| formula | symmetry | method | result |
|---|---|---|---|
| ZrTaNbSi6 | P2 | PET-OMAD-S (machine-learned potential) | B_0 153 GPa |
| Ba4TeSI2 | P2/m | DFT-PBEsol | E_form -1.8 eV per atom |